Calculated properties

formula & case & method & remark & forward intrinsic coercive field (maximum-slope estimate from the switching path) [MV/cm] & intrinsic coercive field for backward switching, from the steepest slope of the energy path [MV/cm] \\
\hline
wurtzite GaN co-doped with Li (8.33% of cation sites) and Zr (16.7% of cation sites) & stress-free, one quasi-random Ga36Zr8Li4N48 cell, uniform polarization reversal through the layered hexagonal structure & r²SCAN+rVV10 & this method missed its lab check; real films switch at far lower fields & 22.6 & 24.8 \\